{"formula": "Sc3NiO6", "sg": "P1", "xc": "r2SCAN+U", "formation energy from the elements [eV atom⁻¹]": -3.2}
{"formula": "VRu2O6", "sg": "C2/m", "xc": "r2SCAN+U", "formation energy from the elements [eV atom⁻¹]": -1.6}
{"formula": "Cu2CrO5", "sg": "I41/a", "xc": "HSE06 hybrid DFT", "formation energy from the elements [eV atom⁻¹]": -1.0}
{"formula": "Al2Mo4O9", "sg": "P-3c1", "xc": "HSE06 hybrid DFT", "formation energy from the elements [eV atom⁻¹]": -2.2}